crystal & symmetry & system & theory & result \\
\hline
orthorhombic BeCsF$_{3}$ & Pnma, No. 62 & (0 0 1) face & r²SCAN+rVV10 & E$_{vac}$ − E$_{VBM}$ 7.70 eV \\
La2YO3 & P-3m1 & - & r2SCAN meta-GGA & volume per atom 16.0 Å³/atom \\
Mg2CdZnS4 & I-42m & - & r2SCAN meta-GGA & shear elastic modulus 23 GPa; Young's modulus 61 GPa \\
tetragonal Ni$_{2}$ScSi$_{2}$ & I4/mmm, No. 139 & - & phonons alone in PBEsol, at 300 K & electron mean free path at room temperature 6.7 nm \\
orthorhombic BiIn$_{2}$Ba & Cmcm, No. 63 & - & r²SCAN+rVV10, with independent particles & Im(ñ) of the film at 193 nm 1.97; index of refraction of the film at 193 nm 0.67 \\
trigonal TaTlTeO$_{6}$ & P312, No. 149 & - & HSE06 hybrid DFT & volume per atom 17.1 Å³/atom \\
1T-hafnium disulphide & P$\bar{3}$m1, No. 164 & - & HSE06 hybrid DFT & computed E$_{g}$ (direct) 2.81 eV \\
YPt5Al2 & I4/mmm & (112) surface & r2SCAN meta-GGA & specific surface energy 1.80 J/m^2 \\